Calculated properties

Formula & Space group & System & Functional & Result \\
\hline
Na4SrLa3Ta2V6O24 & P1 & - & r2SCAN meta-GGA & formation energy -2.97 eV per atom \\
Hf₂GeO₂ & P1̄, No. 2 & - & r2SCAN meta-GGA & formation energy -2.48 eV per atom \\
Mg₂FeAlMo₂O₈ & Pmma, No. 51 & - & r2SCAN+U & maximum local magnetic moment 3.77 Bohr magnetons; magnetisation μ_0M 0.00 T; FM stabilisation energy against the most favourable competing order -180.6 meV per magnetic atom \\
strontium iron rhodium boride Sr₂Fe₂Rh₃B₄ & Fmmm, No. 69 & - & r2SCAN meta-GGA & net magnetization 0.24 μB per atom \\
YMoO3 & Pnma & - & r2SCAN+U & density 6.25 g cm⁻³; E_hull (compound itself excluded from the hull) -22 meV per atom \\
manganese carbide Mn₃C & Pnma, No. 62 & - & r2SCAN meta-GGA & G 87 GPa; Young modulus 208 GPa \\
Zn₂OTe & P4̄m2, No. 115 & - & r2SCAN+rVV10 & calculated electronic band gap 0.00 eV \\
Mn-Fe-Al compound MnFeAl & P4/mmm, No. 123 & (103) slab & r2SCAN meta-GGA & E_surf 1.79 J/m² \\
sodium cadmium sulfide Na₂Cd₃S₆ & C2, No. 5 & - & r2SCAN+rVV10 & net magnetization 0.00 μB per atom \\
gallium hafnium tantalum nitride Ga₂HfTaN₅ & Pm, No. 6 & - & r2SCAN meta-GGA & calculated minimum direct band gap 1.77 eV \\
Cs-Ag-Au compound Cs₂AgAu & Fm3̄m, No. 225 & (110) slab & r2SCAN meta-GGA & IP 3.01 eV \\
lanthanum vanadium oxide LaV₃O₆ & P2₁2₁2₁, No. 19 & - & r2SCAN+U & calculated electronic band gap 1.20 eV \\